r²SCAN+rVV10 predicts that the reaction PH3(g) + H* → PH2* + H2(g) (exchange with a surface group; the two bonds swap partners) at a surface Si atom on H-terminated Si(001)-(2×1) under −3.0% in-plane strain (2.22 nm² slab cell) has a d(P–Si) at the TS (bond formed) of 2.36 Å, a TS distance between the two H atoms that become bonded of 1.25 Å, a d(P–H) at the TS (bond cleaved) of 1.54 Å, a d(Si–H) at the TS (bond cleaved) of 1.78 Å and a lower bound on ν_imag at the transition state of 1387 1/cm.